First-principles data

FeNiAl2 (space group P4/mmm) by r²SCAN -> length of lattice vector a 2.875 Å, c 5.601 Å
Sr2NiZn2P3 (space group P63/mmc), Cu dopant on a Zn site (CuZn), 1 in 12 by r²SCAN -> length of lattice vector a 4.001 Å, c 23.19 Å, mean dopant–neighbour distance over the 4 closest atoms 2.412 Å, lattice volume change on a per-atom basis -0.406 %
Ag8As (space group I4/mmm), Li substituting for Ag (next to 11 Ag and 1 As), 1 in 24 by r²SCAN -> length of lattice vector a 8.696 Å, c 4.134 Å, mean dopant–neighbour distance over the 12 closest atoms 2.879 Å, lattice volume change on a per-atom basis -0.598 %
D019 Ti3In by GGA-PBEsol -> length of lattice vector a 5.827 Å, c 4.729 Å; vs lab value: a = 5.92 Å (D0_19 (Ni3Sn type), 298 K, X-ray diffraction)
SrPdF4 (space group I4/mcm) by r²SCAN -> length of lattice vector a 5.827 Å, c 10.68 Å; vs lab value: a = 5.793, c = 10.747 Å (KBrF4 type)
vanadium disilicide (space group P3212), Co dopant on a Si site (Co_Si), 1 in 18 by r²SCAN -> length of lattice vector a 4.523 Å, c 6.332 Å, mean dopant–neighbour distance over the 10 closest atoms 2.517 Å, lattice volume change on a per-atom basis -0.224 %
LiNbO3-type zinc metatitanate, Cr dopant on a Ti site (CrTi), 1 in 8 by HSE -> length of lattice vector a 5.072 Å, c 13.67 Å, mean dopant–neighbour distance over the 3 closest atoms 1.830 Å, lattice volume change on a per-atom basis -0.817 %
Ti3VCo4 (space group P4/mmm), Ta dopant on a Ti site (Ta_Ti) (14-fold site), 1 in 12 by GGA-PBEsol -> length of lattice vector a 2.935 Å, c 11.65 Å, mean dopant–neighbour distance over the 14 closest atoms 2.735 Å, lattice volume change on a per-atom basis 0.655 %
Sb2AsS2 (space group C2/m), Cr dopant on a Sb site (CrSb) (3-fold site), 1 in 12 by r2SCAN+D3(BJ) -> length of lattice vector a 10.81 Å, lattice constant b 3.942 Å, c 12.08 Å, mean dopant–neighbour distance over the 3 closest atoms 2.457 Å, lattice volume change on a per-atom basis -3.071 %
V3Zn2N (space group P4132) by r²SCAN -> length of lattice vector a 6.521 Å, density 7.129 g/cm^3, average nearest-neighbor distance 2.152 Å, minimum atomic pair distance r_min 2.027 Å
Hf2Mn3Ga (space group P63/mmc), Pb dopant on a Ga site (PbGa), 1 in 6 by r²SCAN -> length of lattice vector a 4.967 Å, c 8.212 Å, mean dopant–neighbour distance over the 6 closest atoms 2.666 Å, lattice volume change on a per-atom basis 2.089 %
Pt3SSe3Te2 (space group Cm) by GGA-PBEsol -> length of lattice vector a 19.86 Å, lattice constant b 3.826 Å, c 4.974 Å, density 9.752 g/cm^3, average nearest-neighbor distance 2.516 Å, interaxial angle β in the conventional cell 90.73 deg
Ag2CuAl2 (space group Fmmm) by rVV10 -> length of lattice vector a 4.094 Å, lattice constant b 4.082 Å, c 19.39 Å, density 6.830 g/cm^3, average nearest-neighbor distance 2.794 Å, mean Al–neighbor distance (8 nearest neighbors) 2.847 Å
Mg4Pd5Au (space group P4/mmm) by r²SCAN -> length of lattice vector a 3.221 Å, c 15.23 Å, density 8.683 g/cm^3, average nearest-neighbor distance 2.717 Å, minimum atomic pair distance r_min 2.678 Å
La8SiSb5 (space group I-4) by r²SCAN -> length of lattice vector a 9.637 Å, c 9.711 Å
Zr2BiAs (space group P63/mmc), Sb substituting for Bi, 1 in 8 by r²SCAN -> length of lattice vector a 3.964 Å, c 13.55 Å, mean dopant–neighbour distance over the 6 closest atoms 2.985 Å, lattice volume change on a per-atom basis -0.390 %
AgCu9 (space group Pmmm) by r²SCAN -> length of lattice vector a 2.583 Å, lattice constant b 3.574 Å, c 13.07 Å
MnPtPd2 (space group P4/mmm), Cr dopant on a Mn site (CrMn), 1 in 8 by r²SCAN -> length of lattice vector a 3.903 Å, c 3.900 Å, mean dopant–neighbour distance over the 12 closest atoms 2.755 Å, lattice volume change on a per-atom basis -0.057 %
ScIn3Ga4N8 (space group Pm), O dopant on a N site (ON) (site 8 of 8), 1 in 16 by r²SCAN -> length of lattice vector a 5.868 Å, lattice constant b 3.368 Å, c 10.85 Å, mean dopant–neighbour distance over the 4 closest atoms 2.128 Å, lattice volume change on a per-atom basis 1.056 %
Zn2Al3 (space group P-3m1) by r²SCAN -> length of lattice vector a 2.800 Å, c 11.38 Å
HgGa4As4Se (space group R3m), S dopant on a Se site (SSe), 1 in 4 by r²SCAN -> length of lattice vector a 4.041 Å, c 50.34 Å, mean dopant–neighbour distance over the 4 closest atoms 2.538 Å, lattice volume change on a per-atom basis -0.609 %
SrH4N2 (space group Fddd), Lu dopant on a Sr site (LuSr), 1 in 4 by r²SCAN -> length of lattice vector a 7.457 Å, lattice constant b 7.579 Å, c 11.20 Å, mean dopant–neighbour distance over the 14 closest atoms 2.606 Å, lattice volume change on a per-atom basis -3.727 %
Hf2ZrTiO8 (space group Pm) by GGA-PBEsol -> length of lattice vector a 5.518 Å, lattice constant b 3.283 Å, c 6.387 Å
Sc4HfCu5 (space group P4/mmm) by r²SCAN -> length of lattice vector a 3.225 Å, c 16.30 Å, density 6.626 g/cm^3, average nearest-neighbor distance 2.788 Å, minimum atomic pair distance r_min 2.759 Å